DFT results

| Compound | Space group | Case | Method | Remark | Result |
|---|---|---|---|---|---|
| Al₅P₂As₂Sb | R3m, rhombohedral | - | SevenNet-l3i5 (machine-learned potential) | - | G_H 31.30 GPa; VRH Young's modulus 80.78 GPa; C11 111.8 GPa; C12 43.37 GPa; C13 37.96 GPa; C33 115.8 GPa |
| Sn₂Cu₃Pd₄ | C2/m, monoclinic | - | PBEsol | - | bulk elastic modulus 164 GPa |
| CoCs₃H₆ | Fm-3m, cubic | neutral vacancy on the hydrogen sublattice, 30-atom supercell, referenced to the pure elements | HSE06 | doubtful: it includes the strain energy of another functional's geometry | E_f 0.8 eV |
| KNaAl2Si2 | P4mm | Ge substituting for Al, 1 in 16 | N12 | - | calculated electronic gap between occupied and empty levels 0.000 eV |